According to HSE06, the (110) face of Y2CuGa (P4/mmm, tetragonal) (12.1 Å slab) (remark: doubtful: it includes the strain energy of another functional's geometry) has a γ_surf of 1.12 J m-2. According to HSE06, the (001) face of BaPdIn (C2/m, monoclinic) (22.8 Å slab) (remark: doubtful: it includes the strain energy of another functional's geometry) has a γ_surf of 0.41 J m-2. At the r2SCAN+SOC level, the (101) face of bct tin (I4/mmm, tetragonal) (15.4 Å slab) shows a γ_surf of 0.35 J m-2. In the lab, Sn (I41/amd) shows a mean surface energy of 0.68 J/m² (solid at melting point). At the r2SCAN+D3(BJ)-ATM level, the (010) face of Sr3Cd2P4 (C2/m, monoclinic) (4.3 Å slab) shows a γ_surf of 0.92 J m-2. At the r2SCAN level, the (10-10) face of La6In2Al (P-62m, hexagonal) (14.6 Å slab) shows a γ_surf of 0.85 J m-2. At the HSE06 level, the (100) face of Lu2TlF7 (Cmmm, orthorhombic) (3.4 Å slab) shows a γ_surf of 0.46 J m-2. At the HSEsol level, the (110) face of VPt8 (I4/mmm, tetragonal) (5.9 Å slab) (remark: doubtful: it includes the strain energy of another functional's geometry) shows a γ_surf of 2.10 J m-2. According to r2SCAN, the (11-20) face of Sc2N (R-3m, rhombohedral) (4.8 Å slab) has a γ_surf of 1.84 J m-2. According to HISS, the (100) surface of K2LiScCl6 (I4/m) (3.4 Å film) (remark: doubtful: it includes the strain energy of another functional's geometry) has a γ_surf of 0.33 J m-2. According to r2SCAN, the (100) surface of CaCo2As2 (P4/nmm) (4.0 Å film) (remark: doubtful: it includes the strain energy of another functional's geometry) has a γ_surf of 0.80 J m-2. According to r2SCAN+SOC, the (100) face of Hf2WSi2 (P4/mbm, tetragonal) (6.6 Å slab) (remark: doubtful: it includes the strain energy of another functional's geometry) has a γ_surf of 2.79 J m-2. According to LDA, the (100) face of CdHg2Se2Te (Cmc2_1, orthorhombic) (6.6 Å slab) (remark: doubtful: it includes the strain energy of another functional's geometry) has a γ_surf of 0.25 J m-2. At the LDA level, the (111) face of Sc6In2O (Fm-3m, cubic) (10.3 Å slab) (remark: doubtful: it includes the strain energy of another functional's geometry) shows a γ_surf of 1.49 J m-2. According to PBEsol, the (10-10) face of Fe2CoNi3 (P-3m1, trigonal) (8.5 Å slab) has a γ_surf of 2.73 J m-2. According to HSE06, the (100) face of Sc3AuO6 (P-1, triclinic) (9.6 Å slab) has a γ_surf of 1.39 J m-2. According to HSE06, the (11-20) face of ordered Cd0.8Zn0.2O (R3m, rhombohedral) (7.0 Å slab) (remark: doubtful: it includes the strain energy of another functional's geometry) has a γ_surf of 0.73 J m-2. At the MACE-MPA-0 (machine-learned potential) level, the (110) face of V8Ru (I4/mmm, tetragonal) (18.8 Å slab) shows a γ_surf of 2.64 J m-2. According to PBEsol, the (11-20) face of Fe3Co2Ni (P3m1, trigonal) (6.1 Å slab) (remark: not the ground state) has a γ_surf of 2.77 J m-2. According to r2SCAN, the (100) surface of NpOSe (P4/nmm) (9.5 Å film) (remark: doubtful: it includes the strain energy of another functional's geometry) has a γ_surf of 0.82 J m-2. According to LDA, the (100) face of YNi2Sb2 (P4/nmm, tetragonal) (8.7 Å slab) (remark: doubtful: it includes the strain energy of another functional's geometry) has a γ_surf of 1.03 J m-2. According to PBEsol, the (010) face of ordered Hg0.25Zn0.75S0.25Te0.75 (Amm2, orthorhombic) (17.0 Å slab) has a γ_surf of 0.35 J m-2. At the r2SCAN+SOC level, the (110) face of Sc4Te4Se (C2/m, monoclinic) (3.8 Å slab) (remark: doubtful: it includes the strain energy of another functional's geometry) shows a γ_surf of 0.62 J m-2. According to r2SCAN+rVV10, the (010) face of HfPtSi2 (Pmn2_1, orthorhombic) (5.7 Å slab) (remark: doubtful: it includes the strain energy of another functional's geometry) has a γ_surf of 1.74 J m-2. According to PBEsol, the (001) surface of AuIn8Bi2 (C2/m) (14.5 Å film) has a γ_surf of 0.36 J m-2. According to r2SCAN+SOC, the (11-20) face of Rb4BeP2 (R-3m, rhombohedral) (5.7 Å slab) (remark: doubtful: it includes the strain energy of another functional's geometry) has a γ_surf of 0.23 J m-2. At the PET-MAD-S 1.6 (machine-learned potential) level, the (10-10) face of Sc6PtTe2 (P-62m, hexagonal) (13.4 Å slab) shows a γ_surf of 0.91 J m-2. According to LDA, the (110) surface of Ti2NbIn (Fm-3m) (9.2 Å film) (remark: doubtful: it includes the strain energy of another functional's geometry) has a γ_surf of 2.11 J m-2. At the r2SCAN level, the (100) face of Ir3Co (I4/mmm, tetragonal) (7.5 Å slab) shows a γ_surf of 3.01 J m-2. At the r2SCAN level, the (110) face of MnP-type tungsten phosphide (Pnma, orthorhombic) (8.4 Å slab) shows a γ_surf of 2.37 J m-2. At the PBEsol level, the (100) surface of TaRh8 (I4/mmm) (8.1 Å film) shows a γ_surf of 2.84 J m-2. According to HSE06, the (001) face of Ti3MoC3 (Cmcm, orthorhombic) (8.6 Å slab) (remark: doubtful: it includes the strain energy of another functional's geometry) has a γ_surf of 1.83 J m-2. At the HSE06 level, the (11-20) surface of K4CdBi2 (R-3m) (9.1 Å film) shows a γ_surf of 0.24 J m-2.